With DFT-HSE06, we obtain for a free-standing 2D crystal of SnGe₂S₂Se₃Te (remark: doubtful: this k-mesh is coarse for a metal) an electron work function of 5.54 eV.